Simulation summary

β-Ti3Au [Pm-3n] by r2SCAN+D3(BJ)+SOC -> N(E) within ~0.4 eV of EF 0.965 states/eV per atom
Ba2MgZn3Si4 [#115] by r2SCAN -> N(E) within ~0.4 eV of EF 0.228 states/eV per atom
A15 Nb3Sn [Pm-3n] by r2SCAN -> N(E) within ~0.4 eV of EF 1.109 states/eV per atom
CaCu4In8 [#12] by r2SCAN -> N(E) within ~0.4 eV of EF 0.312 states/eV per atom
SnSi5C3Ge3 [#25], neutral Sn-on-Si antisite defect (SnSi) (site 4 of 5), calculated in a cell of 48 atoms by LDA -> N(E) within ~0.4 eV of EF 0.105 states/eV per atom
Co2B [#140], vanadium incorporated on the Co sublattice, sublattice concentration 1/16 by r2SCAN -> N(E) within ~0.4 eV of EF 0.702 states/eV per atom, spin polarization near EF -45.52 %, total magnetization of the cell 19.41 Bohr magnetons, max. atomic spin moment ms 1.564 Bohr magnetons
TiTaSe4 [#2] by rev-vdW-DF2 -> N(E) within ~0.4 eV of EF 0.495 states/eV per atom
MoInO4 [P21/c] by BLYP -> N(E) within ~0.4 eV of EF 0.390 states/eV per atom, spin polarization near EF 27.14 %, max. atomic spin moment ms 0.445 Bohr magnetons